DFT results

r2SCAN gives LaAuSi2 (lanthanum gold silicide) (space group Cmcm) a plasma energy of 4.16 eV, a square root of the mean-square Fermi velocity of 6.68 ×10⁵ m/s, a ρ·λ of 19.7 ×10⁻¹⁶ Ω m², a minimum plasma frequency of 3.83 eV, a plasma frequency along the direction where it is highest of 4.47 eV and a ρ_0λ along the best axis of 18.1 ×10⁻¹⁶ Ω m².
r2SCAN gives Nb2Ni4Zn3 (space group P-3m1) a plasma energy of 3.43 eV, a square root of the mean-square Fermi velocity of 2.85 ×10⁵ m/s, a ρ·λ of 12.8 ×10⁻¹⁶ Ω m², a minimum plasma frequency of 3.28 eV, a plasma frequency along the direction where it is highest of 3.72 eV and a ρ_0λ along the best axis of 11.3 ×10⁻¹⁶ Ω m².
r2SCAN predicts that La2Pd3Ge3 (space group Pmmn) has a plasma energy of 3.54 eV, a square root of the mean-square Fermi velocity of 4.32 ×10⁵ m/s, a ρ·λ of 18.2 ×10⁻¹⁶ Ω m², a minimum plasma frequency of 2.63 eV, a plasma frequency along the direction where it is highest of 4.02 eV and a ρ_0λ along the best axis of 14.4 ×10⁻¹⁶ Ω m².
r2SCAN gives SrIr2Zn2B (strontium iridium zinc boride) (space group P4/mmm) a plasma energy of 3.96 eV, a square root of the mean-square Fermi velocity of 5.28 ×10⁵ m/s, a ρ·λ of 17.5 ×10⁻¹⁶ Ω m², a minimum plasma frequency of 3.61 eV, a plasma frequency along the direction where it is highest of 4.13 eV and a ρ_0λ along the best axis of 15.9 ×10⁻¹⁶ Ω m².
r2SCAN predicts that intermetallic La3ScAl8 (space group R3m) has a plasma energy of 2.78 eV, a square root of the mean-square Fermi velocity of 2.87 ×10⁵ m/s, a ρ·λ of 20.8 ×10⁻¹⁶ Ω m², a minimum plasma frequency of 2.63 eV, a plasma frequency along the direction where it is highest of 2.85 eV and a ρ_0λ along the best axis of 19.9 ×10⁻¹⁶ Ω m².
r2SCAN gives intermetallic V6Mn7 (space group R-3m) a plasma energy of 2.03 eV, a square root of the mean-square Fermi velocity of 1.69 ×10⁵ m/s, a ρ·λ of 22.1 ×10⁻¹⁶ Ω m², a minimum plasma frequency of 1.97 eV, a plasma frequency along the direction where it is highest of 2.06 eV and a ρ_0λ along the best axis of 21.3 ×10⁻¹⁶ Ω m².
r2SCAN gives intermetallic Ba2Zn3Al2 (space group C2/m) a plasma energy of 3.82 eV, a square root of the mean-square Fermi velocity of 4.95 ×10⁵ m/s, a ρ·λ of 18.4 ×10⁻¹⁶ Ω m², a minimum plasma frequency of 3.20 eV, a plasma frequency along the direction where it is highest of 4.26 eV and a ρ_0λ along the best axis of 15.6 ×10⁻¹⁶ Ω m².
r2SCAN predicts that intermetallic SrLaPt2 (space group P21/m) has a plasma energy of 3.62 eV, a square root of the mean-square Fermi velocity of 5.20 ×10⁵ m/s, a ρ·λ of 21.0 ×10⁻¹⁶ Ω m², a minimum plasma frequency of 3.36 eV, a plasma frequency along the direction where it is highest of 3.83 eV and a ρ_0λ along the best axis of 19.4 ×10⁻¹⁶ Ω m².
r2SCAN gives intermetallic Ga2Al (space group P4/mmm) a plasma energy of 10.40 eV, a square root of the mean-square Fermi velocity of 13.5 ×10⁵ m/s, a ρ·λ of 6.56 ×10⁻¹⁶ Ω m², a minimum plasma frequency of 9.82 eV, a plasma frequency along the direction where it is highest of 10.68 eV and a ρ_0λ along the best axis of 6.31 ×10⁻¹⁶ Ω m².
r2SCAN gives Mg2Pt4CuSi3 (space group P-4m2) a plasma energy of 4.29 eV, a square root of the mean-square Fermi velocity of 6.34 ×10⁵ m/s, a ρ·λ of 17.4 ×10⁻¹⁶ Ω m², a minimum plasma frequency of 3.37 eV, a plasma frequency along the direction where it is highest of 4.68 eV and a ρ_0λ along the best axis of 14.3 ×10⁻¹⁶ Ω m².
r2SCAN gives Zr3Zn2Al3 (space group Cmcm) a plasma energy of 2.67 eV, a square root of the mean-square Fermi velocity of 3.66 ×10⁵ m/s, a ρ·λ of 26.6 ×10⁻¹⁶ Ω m², a minimum plasma frequency of 2.48 eV, a plasma frequency along the direction where it is highest of 2.99 eV and a ρ_0λ along the best axis of 23.0 ×10⁻¹⁶ Ω m².
r2SCAN predicts that intermetallic Zr5RuCu4 (space group P4/mmm) has a plasma energy of 3.53 eV, a square root of the mean-square Fermi velocity of 3.83 ×10⁵ m/s, a ρ·λ of 16.2 ×10⁻¹⁶ Ω m², a minimum plasma frequency of 2.13 eV, a plasma frequency along the direction where it is highest of 4.06 eV and a ρ_0λ along the best axis of 12.4 ×10⁻¹⁶ Ω m².